[LDA] Cs2NaLaBr2Cl4 (P4/mmm), P4/mmm order with 33% unlike pairs: cell volume per atom = 34 Å3/atom
[r²SCAN] PtAg3 (I4/mmm): Debye temperature from elastic wave velocities = 227.1 K
[r²SCAN] SrYMg4Pd2 (Amm2): mass per unit volume = 4.322 g/cm³, ⟨d_NN⟩ = 2.834 angstrom, unit-cell parameter a = 8.368 angstrom, cell length b = 4.221 angstrom, c lattice constant = 10.59 angstrom, ⟨d⟩ from the Pd site to its 9 NNs = 2.888 angstrom
[LDA] Hf2CSe (P63/mmc): calculated band gap = 0.0 eV
[DD-RSH-CAM] Pb2ZnGe2O7 (P-421m), at 9 GPa: calculated band gap = 4.2 eV
[PET-MAD-S 1.6 (machine-learned potential)] YTaIr2Sb2 (Pmn21): bulk elastic modulus = 124 GPa
[PET-OMat-S (machine-learned potential)] AgMg5 (I4/mcm): formation energy per atom = 0.0 eV per atom
[v2-sregTM] MgScAu4Zn2 (R3m), R3m order with 50% unlike pairs: mean density of states in a window of roughly ±0.4 eV centred on E_F = 0.386 states/eV per atom
[HSE] NaAu3HfTe4 (P-43m): electron effective mass = 0.17 m0
[GGA-PBEsol] FeTlAl (I4mm): cell volume per atom = 16 Å3/atom
[PBE+U] KAgCrO3 (Cmcm): unit-cell parameter a = 6.101 angstrom, cell length b = 11.00 angstrom, c lattice constant = 5.505 angstrom
[GGA-PBEsol] Ru2AgSn4 (R-3m): formation energy per atom = 0.0 eV per atom
[r²SCAN] Ba2La2O5 (P4/mmm) (remark: doubtful): m_h* (harmonic average over directions) = 1.012 m0
[HSE] MnBAsO (Pmc21), at 12 GPa: maximum local spin moment = 3.933 μ_B
[PET-OMat-S (machine-learned potential)] ZrNiCuIn (F-43m): bulk elastic modulus = 126 GPa
[r²SCAN] Sr2NiTaO6 (Fm-3m) (remark: doubtful: two programs disagree under PBEsol): imaginary refractive index (589 nm) = 0.161, imaginary refractive index (193 nm) = 1.620
[GGA-PBEsol] Ca2C (Fm-3m): calculated lowest direct bandgap = 0.163 eV
[GGA-PBEsol] Li2Ga2SiS6 (Cc), on the lattice of Li2In2SiS6: G_VRH = 18.56 GPa, Hill Young's modulus E_H = 44.34 GPa, Poisson's ratio from the Hill-averaged bulk and shear moduli = 0.195, polycrystalline longitudinal elastic wave velocity v_l = 4.333 km s⁻¹, transverse acoustic velocity v_T in polycrystalline form = 2.668 km s⁻¹
[PET-OMat-S (machine-learned potential)] YCoF5 (C2/c): softest optical mode frequency at q = 0 (negative if unstable) = 44.76 cm-1
[HISS] LiAgIn2Se4 (I-4): stiffness matrix element C13 = 36.89 GPa, stiffness matrix element C33 = 56.83 GPa, stiffness matrix element C44 = 23.57 GPa, Poisson's ratio from the Hill-averaged bulk and shear moduli = 0.331, polycrystalline longitudinal elastic wave velocity v_l = 3.538 km s⁻¹, transverse acoustic velocity v_T in polycrystalline form = 1.779 km s⁻¹
[r2SCAN+rVV10] SiBi4Te7 (P-3m1), -1.5% biaxial strain in the (0001) plane: unit-cell parameter a = 4.276 angstrom, c lattice constant = 24.83 angstrom, mass per unit volume = 7.422 g/cm³, ⟨d_NN⟩ = 3.031 angstrom, minimum first-shell distance around Bi = 3.041 angstrom, longest Bi bond length in the first coordination shell = 3.264 angstrom
[rMS-RPBEl] Zr3W2 (I4/mmm), on the lattice of Ta3W2: mean density of states in a window of roughly ±0.2 eV centred on E_F = 1.390 states/eV per atom
[LAK] hexagonal La2O3 (P-3m1) (remark: doubtful): m_h* (harmonic average over directions) = 2.160 m0
[r2SCAN+D3(BJ)] C6H10N2O4 (Ibam), at 4 GPa: m_h* (harmonic average over directions) = 4.180 m0